W(110) (clean surface), surface W atom (bonded to 10 W, and to N of the adsorbate; 0.1 Å above the adsorbate-free surface's top heavy atom; one of 2 alike) beside intact adsorbed SiMe2(NMe2)2, surface concentration Γ = 0.88 nm⁻² by PBEsol ΔSCF on r2SCAN+rVV10 geometries (remark: its lab check passed, but had no case like this; at best metastable, as a reacted form is lower) → W 4f7/2 core-electron binding energy (CEBE) from E_F on a scale anchored to one measured line 31.28 eV, W 4f7/2 relative binding energy (substrate line set to zero) -0.11 eV